Simulation summary

Be2SnGeAs4 (space group I-4)
functional: HSE06
formation enthalpy: -0.25 eV/atom

rhombohedral Ge1 Mg1 N2 (space group R3m)
functional: GGA-PBEsol
formation enthalpy: -0.48 eV/atom

SrCuBiF (space group P4/nmm)
functional: HSE06
formation enthalpy: -1.69 eV/atom

rhombohedral C6 In3 Lu1 N12 (space group R3)
functional: r²SCAN+SOC
formation enthalpy: -0.29 eV/atom

rhombohedral ordered Ge<sub>0.6</sub>Si<sub>0.4</sub> (space group R-3m)
functional: optB88-vdW
formation enthalpy: 0.03 eV/atom

rhombohedral As1 Mg2 P1 S6 (space group R3)
functional: MACE-MPA-0+D3(BJ) (machine-learned potential)
formation enthalpy: -0.76 eV/atom

monoclinic La3 O12 Si2 Y2 (space group C2/m)
functional: GGA-PBEsol
formation enthalpy: -3.21 eV/atom

CaMg3Bi2N6 (space group P1)
functional: r²SCAN
formation enthalpy: -0.22 eV/atom

TiNi4 (space group I4/m)
functional: GGA-PBEsol
formation enthalpy: -0.32 eV/atom

rhombohedral Cs1 O8 Rb1 Se2 Sr1 (space group R3m)
functional: LDA
remark: doubtful: it includes the strain energy of another functional's geometry
formation enthalpy: -1.84 eV/atom

orthorhombic As3 Cd2 Cs4 Mg2 P1 (space group Fmm2)
functional: SCAN
remark: doubtful: it includes the strain energy of another functional's geometry
formation enthalpy: -0.65 eV/atom

Nb2Zr4B3C (space group C2)
functional: WC
formation enthalpy: -0.47 eV/atom

orthorhombic Cd1 O4 Y2 (space group Cmcm)
functional: MACE-MPA-0 (machine-learned potential)
formation enthalpy: -2.86 eV/atom

Ag2CdGeS2Se2 (space group C2)
functional: MS2
remark: doubtful: it includes the strain energy of another functional's geometry
formation enthalpy: -0.27 eV/atom

MnCoB (space group Ima2)
functional: r²SCAN+rVV10
formation enthalpy: -0.34 eV/atom

ZnZrNi2 (space group P4/mmm)
functional: HSE06
formation enthalpy: -0.28 eV/atom

cubic Ag2 In1 Lu1 (space group Fm-3m)
functional: HSE06
remark: doubtful: it includes the strain energy of another functional's geometry
formation enthalpy: -0.37 eV/atom

tetragonal B2 Ir1 Ni1 Sr1 (space group I-4m2)
functional: GGA-PBEsol
formation enthalpy: -0.41 eV/atom

Sr2BaIn (space group P4mm)
functional: r²SCAN+SOC
formation enthalpy: -0.29 eV/atom

orthorhombic ordered Rb<sub>0.5</sub>Cs<sub>0.5</sub>O<sub>3</sub> (space group Cmmm)
functional: LDA
remark: doubtful: it includes the strain energy of another functional's geometry
formation enthalpy: -0.94 eV/atom

hexagonal Ni1 Ru1 V1 (space group P-6m2)
functional: r²SCAN+rVV10
formation enthalpy: -0.08 eV/atom

orthorhombic Ge2 Si3 Sn1 (space group Imm2)
functional: r²SCAN
formation enthalpy: 0.09 eV/atom

rhombohedral Al1 In4 N2 Sb3 (space group R3m)
functional: r²SCAN+SOC
formation enthalpy: 0.08 eV/atom

trigonal S2 Se4 V3 (space group P-3m1)
functional: r²SCAN
remark: doubtful: it includes the strain energy of another functional's geometry
formation enthalpy: -0.90 eV/atom

monoclinic Br1 Cl1 H2 O2 Pb1 Sr1 (space group Cm)
functional: GGA-PBEsol
formation enthalpy: -1.66 eV/atom

cubic Cu1 In1 Ni1 Zr1 (space group F-43m)
functional: SCAN+rVV10
formation enthalpy: -0.43 eV/atom

Ti3IrRh2 (space group P4/mmm)
functional: HSE06
formation enthalpy: -0.95 eV/atom

triclinic Bi1 Br5 Cl1 Li2 Rb1 (space group P1)
functional: r²SCAN
formation enthalpy: -1.59 eV/atom

LaAuSeTe (space group R-3m)
functional: r²SCAN+SOC
formation enthalpy: -1.30 eV/atom

rhombohedral Mg1 Pb2 Te4 Zn1 (space group R3m)
functional: LDA
formation enthalpy: -0.32 eV/atom

cubic Ag1 Cu1 Ga1 Sc1 (space group F-43m)
functional: BEEF-vdW
formation enthalpy: -0.28 eV/atom

orthorhombic Fe1 Pb2 (space group Fmmm)
functional: r²SCAN
formation enthalpy: 0.30 eV/atom